{"compound": "aluminum (111) (clean starting surface, added hydrogen coverage 7.3 nm⁻²)", "system": "recoil ejection of AlH from the surface, kick along the outward normal to the group AlH as a whole, which has 2 Al-Al and 3 Al-H bonds to the surface and whose Al lies 1.58 Å below the highest atom, 0.83 nm² cell at 0 K", "method": "r²SCAN molecular dynamics", "remark": "not checked against measurements", "estimated kinetic energy of outward center-of-mass motion of escaped AlH4 for a recoil of 4.185 eV [eV]": 0.24, "estimated kinetic energy of outward center-of-mass motion of escaped AlH4 for a recoil of 6.975 eV [eV]": 3.23}